Calculations on Sc5Al2P7 in C2/m (+1% biaxial strain in the (010) plane) with vdW-DF-cx yield a mean density of states in a window of roughly ±0.4 eV centred on E_F of 0.166 states/eV per atom, a strain energy of 2.639 meV/atom and an avg. in-plane stress (+ = tension) of 2.299 GPa.
With MS2, we obtain for Ti4Nb2CN5 in P-3m1, no. 164 (in the Hf4Nb2CN5 lattice) a mean density of states in a window of roughly ±0.4 eV centred on E_F of 0.403 states/eV per atom.
Calculations on Ti5SnP6 in C2/m with DFT (PBE) yield a mean density of states in a window of roughly ±0.4 eV centred on E_F of 0.526 states/eV per atom.
With DFT-LDA, we obtain for Ti3V2S2Se8 in P3m1 (on the lattice of Zr3V2S2Se8) a mean density of states in a window of roughly ±0.4 eV centred on E_F of 0.559 states/eV per atom, a DOS spin polarization near E_F of 38.52 % and a largest on-site spin moment of 1.130 μB.
With AM05, we obtain for Pt5Ni3Ge2Si6 in Pm, no. 6 (+0.75% uniaxial strain parallel to [100]) a mean density of states in a window of roughly ±0.4 eV centred on E_F of 0.306 states/eV per atom.
With DFT (PBE), we obtain for Co3PdSi8 in Cmmm, no. 65 (external pressure of 4 GPa) a mean density of states in a window of roughly ±0.4 eV centred on E_F of 0.280 states/eV per atom.
Calculations on Ni2AgIn in P-6m2, no. 187 ((0001) biaxial strain, ε = -1.5%) with DFT-LDA yield a mean density of states in a window of roughly ±0.4 eV centred on E_F of 0.737 states/eV per atom.
Calculations on Li4Fe4As3Bi in P4mm, no. 99 with DFT (PBE) yield a mean density of states in a window of roughly ±0.4 eV centred on E_F of 0.662 states/eV per atom, a DOS spin polarization near E_F of -30.45 % and a largest on-site spin moment of 0.423 μB.